Compound  Space group  Functional  Result
Sr2IrAgC  P4/mmm  DFT-r2SCAN  DOS(E_F) 0.34 per eV per atom
C14H32N2O8P2  P-1  r²SCAN+rVV10  Pugh's ratio B/G 1.99; longitudinal acoustic velocity 3.78 km/s; transverse acoustic velocity 2.08 km/s; Debye velocity 2.32 km/s; Debye temperature (Θ_D) 335 K; κ_min 1.0 W/(m·K)